Calculated properties

With DFT (PBE), we obtain for TaNb$_2$CN$_2$ in Pm a ΔE$_f$ of -0.9 eV atom⁻¹.

Calculations on ordered Mg$_{0.5}$Zn$_{0.5}$Se in P3m1 with DFT (PBE) yield a calculated maximum bandgap in the neighbourhood of the Fermi energy of 1.582 eV and a calculated energy gap between occupied and unoccupied states of 1.582 eV.

Calculations on a neutral Cu interstitial in Si in I41/amd (under -0.8% of biaxial strain in the (001) plane, 32-atom cell) with DFT (PBEsol) yield a calculated energy gap between occupied and unoccupied states of 0.000 eV.

With DFT (PBE), we obtain for Pd3Zn in P63/mmc a ΔE$_f$ of -0.3 eV atom⁻¹.

With DFT (PBEsol), we obtain for the neutral point defect V$_{Si}$ (6-fold site) in PtNi$_3$Si$_4$ in Amm2 (simulation box of 32 atoms) an average outward breathing displacement of the defect's nearest neighbours of 0.063 Å and a largest displacement magnitude among host-lattice atoms of 0.109 Å.

Calculations on CsTi$_2$CP in P4mm with PET-OMat-S (machine-learned potential) yield a single-crystal elastic constant C11 of 106.0 GPa, a single-crystal elastic constant C12 of 63.51 GPa, a single-crystal elastic constant C13 of 13.54 GPa, a single-crystal elastic constant C33 of 64.12 GPa and a single-crystal elastic constant C44 of -0.89 GPa.

Calculations on the (100) surface of MgSb2O6 in P42/mnm (4.7 Å film) with DFT (LDA) yield a CBM depth below vacuum of 6.6 eV.

Calculations on the neutral point defect Se$_{Ga}$ (site 2 of 2) in defect chalcopyrite HgGa$_2$Se$_4$ (simulation box of 35 atoms) with DFT (LDA) yield a total spin moment per cell of 1 Bohr magnetons and a highest spin moment of any atom of 0.409 Bohr magnetons.

With DFT (PBE), we obtain for the (100) surface of WGe2 in I4/mmm (5.0 Å film) a ⟨d$_{NN}$⟩ of 2.573 Å, a z$_{max}$ − z$_{min}$ of the slab's atomic positions of 3.583 Å and a separation of the closest pair of atoms of 2.384 Å.

With r²SCAN+D3(BJ), we obtain for the neutral point defect Cu$_{i}$ in Se in P3$_1$21 (27-atom supercell, elemental reference states) (remark: doubtful: it includes the strain energy of another functional's geometry) an energy of formation of 1.6 eV.

Calculations on the neutral point defect H$_{i}$ in ordered SrIn$_{0.5}$Al$_{3.5}$ in C2 (30-atom supercell, elemental reference states) with DFT (PBEsol) yield an energy of formation of 0.3 eV.

With hybrid DFT (HSE06), we obtain for the point defect Sn$_{Ga}$ in GaAl$_3$P$_2$As$_2$ in Pm (1 out of 4) (remark: doubtful) a total spin moment per cell of 0.000 Bohr magnetons and a highest spin moment of any atom of 0.000 Bohr magnetons.

Calculations on Si$_2$CGe(100) surface in Pmn2$_1$ (film 10.1 angstroms in thickness) with DFT (PBEsol) yield a CBM depth below vacuum of 4.6 eV.

Calculations on an isolated sheet of berndtite (SnS$_2$) in P$\bar{3}$m1 (N = 3 layers) with PBE+D3 yield a cleavage energy E$_{cl}$ of 0.3 J m-2.

With DFT (r2SCAN), we obtain for TaVC(11$\bar{2}$0) surface in P3m1 (film 6.0 angstroms in thickness) an electronic density of states near the Fermi level (within about 0.2 eV) of 0.892 states/eV per atom.

Calculations on a neutral O vacancy (site 5 of 5) in In2GeSiO7 in Cm (33-atom cell) with DFT (PBEsol) yield an average outward breathing displacement of the defect's nearest neighbours of -0.147 Å and a largest displacement magnitude among host-lattice atoms of 0.200 Å.